| compound | case | method | remark | rough fraction of the site-projected N(EF) on Co sites [%] | rough fraction of the site-projected N(EF) on Si sites [%] |
|---|---|---|---|---|---|
| CoSi₂ in the amorphous state | melted and then quenched | r2SCAN on PBEsol geometries | not fully relaxed; a learned potential made the glass | 79 | 21 |